First-principles data

SevenNet-0 (machine-learned potential) gives SiSn2GeO8 in No. 35 a formation enthalpy of -1.85 eV/atom.